Simulation summary

formula	space group	method	net spin moment [μ_B/atom]
cadmium hexacyanoosmate(II)	P-31m	DFT-r2SCAN	0.00
CdNa2Se4Sn	I-4	r2SCAN+rVV10	0.00
RbNbN2	R-3m	DFT-PBE	0.00
Br4Cl2Li2Zr	C2/m	DFT-r2SCAN	0.00